Compound & Symmetry & Case & Method & Result \\
\hline
dititanium carbide & Fd$\bar{3}$m & - & PBE & near-Fermi-level density of states (DOS, window half-width ≈ 0.4 eV) 0.545 states/eV per atom \\
ScVBr$_6$ & P$\bar{3}$1m & under uniaxial strain of -2% in the [1$\bar{1}$00] direction & rVV10 & unit-cell parameter a 6.439 Å; c 6.399 Å; mass per unit volume 4.104 g/cm³; average nearest-neighbour interatomic distance 2.584 Å; minimum distance from V to its nearest neighbors 2.571 Å; largest V–ligand distance in the first coordination shell 2.576 Å \\
ScGeInTe$_4$ & I$\bar{4}$m2 & - & rev-vdW-DF2 & near-Fermi-level density of states (DOS, window half-width ≈ 0.2 eV) 0.395 states/eV per atom \\
TaMoN$_2$ & Imm2 & - & vdW-DF-cx & average volume per atom 10.4 Å³/atom \\